Computed values

According to r2SCAN+rVV10//rev-vdW-DF2, CH₃N(CH₃)CHCH₂ adsorbed on the Al/Ni-terminated NiAl(110) surface (remark: the same calculation in rev-vdW-DF2 missed its lab check on binding energies) has a ΔG of adsorption at 200 °C and a pressure of 10 Pa, harmonic adsorbate model of 0.27 eV, a ΔG of adsorption at 300 °C and a pressure of 10 Pa, harmonic adsorbate model of 0.56 eV and a ΔG of adsorption at 400 °C and a pressure of 10 Pa, harmonic adsorbate model of 0.84 eV. At the TASK on r2SCAN+rVV10 geometries level, a metal-ferroelectric-metal stack of (111)-oriented Pca2_1 ZrO₂ and W(111) electrodes at zero bias (6 cation planes thick, bcc W strained to fit the film, abrupt single-domain model, polarization counted from cubic fluorite) (remark: the same calculation in r2SCAN+rVV10 missed its lab check; the electrode is strained by up to 7.2%; includes any change in the interface's bonding) shows a ΔΦB for electrons (P away from electrode − P toward electrode) of -0.17 eV. According to optB88-vdW//rev-vdW-DF2, hydrogen transfer from adsorbed CH₂NH to the Si-terminated TiSi(210) surface (b < c < a setting) to form adsorbed CHNH (remark: the same calculation in rev-vdW-DF2 missed its lab check) has an activation barrier relative to the adsorbed reactant of 0.67 eV and a transition-state energy referenced to the vapour-phase reactant of -0.93 eV. At the PBE0-D3(BJ)/SMD//B3LYP-D4 with no outer waters level, the aqueous conversion of [WO(O2)2(H2O)2] (distorted pentagonal bipyramidal, singlet, ligand bound by 4 O) to [WO(HO2)(O2)(OH)(H2O)2] (pentagonal bipyramidal, singlet, ligand bound by 3 O, protonated at O) (balanced by liquid water; ligand, in any protonation state: peroxide) (remark: not checked against measurements) shows a standard Gibbs free energy change at 25 °C of 25.5 kJ/mol. At the r2SCAN level, Si-doped tetragonal HfO₂ (P42/nmc) with 6.25% of the cation sites substituted (stress-free, one quasi-random Hf30Si2O64 cell) (remark: not checked against measurements; the tetragonal cell is distorted, and is tetragonal only on average; the cell is held, and may deform if free) shows a mean electronic dielectric constant of 4.62. At the PBE0-D3(BJ)/SMD//B3LYP-D4 with no outer waters level, the aqueous half-reaction [MoO3F(OH)]²⁻ + H2O + H⁺ + e⁻ ⇌ [MoOF(OH)4]²⁻ (remark: the same calculation in ωB97M-V/SMD missed its lab check; the method's mean absolute error on like measurements is 0.38 V) shows a standard reduction potential vs. SHE of -0.40 V. At the r2SCAN level, an ordered alloy with Mn on 1 of 8 Al sites in AlN in P63mc (wurtzite structure, neutral Al7MnN8 cell of symmetry P3m1, in shear on (10-10) along [-12-10], other stresses relaxed) (remark: not checked against measurements; earlier instabilities weren't tested) shows a theoretical shear strength at the first true-stress peak of 14.6 GPa, a critical engineering shear strain at the stress peak of 21 % and a relative change in ideal shear strength τ_max vs. the pure host of -26.8 %. According to r2SCAN, the 11 non-hydroxyl O atoms (those within 4 Å of the defect) at interstitial H (charge -1; as a hydroxyl; nearest metals In at 2.4 Å, In at 2.5 Å, Zn at 2.6 Å, Zn at 2.8 Å and Ga at 3.1 Å) in amorphous InGaZnO4 of low density (5.24 g/cm³) (remark: not checked against measurements; a learned potential made the glass; metals trap two of the electrons, and in HSE06 such forms are almost never as stable as charge +1; includes a lasting rearrangement of the glass; without the cell's charged background, about 0.2 eV higher per unit of positive charge) has a mean initial-state O 1s core-level shift (CLS) in binding energy vs. the same atoms without the defect of -0.23 eV. According to HSE06 on r2SCAN geometries, an O atom (bonded to 2 In and 2 Ga; 3.30 Å from the defect) at interstitial H (charge +1; as a hydroxyl; nearest metals Ga at 2.4 Å, In at 2.6 Å, Ga at 2.9 Å, In at 3.0 Å and In at 3.2 Å) in a-InGaO (In:Ga = 1:1) (remark: such values missed their lab check; a learned potential made the glass) has a ¹⁷O quadrupole coupling C_Q (eQV_zz/h) of 2.95 MHz. At the PBE0-D3(BJ) level, the gas-phase reaction Te(OiPr)2 + H2O → Te(OH)(OiPr) + iPrOH shows a magnitude of the imaginary vibrational frequency at the first-order saddle point of 183 cm^-1, an O-H distance of the breaking bond at the TS of 1.441 Å, a Te-O distance of the breaking bond at the TS of 2.189 Å, an interatomic distance between oxygen and hydrogen in the transition state, for the bond that forms of 1.050 Å and an interatomic distance between tellurium and oxygen in the transition state, for the bond that forms of 2.218 Å. According to PBEsol on r2SCAN geometries, an Na atom inserted into amorphous Si₂N₂O (charge +1, mean over cells) (remark: not checked against measurements; a learned potential made the glass; the guest binds to a flaw of the glass in some cells) has a migration barrier over 10 Å from the lowest-energy site of 2.46 eV. According to r2SCAN, Si substituting for Mo at the coincidence interface of tetragonal MoSi2(110) with Ru(0001) (substituting on the most compressed Mo site, one antisite atom per 1.24 nm², matched at 7:19 surface cells, rotated by 4.2°, Ru strained by 1.6% and 1.3%) (remark: not checked against measurements; an idealized interface, with no sites tried inside the Ru; a lower structure may exist; a lower, rearranged form isn't counted) has a solute binding energy relative to a substitutional site in bulk MoSi₂, negative if bound of -3.41 eV.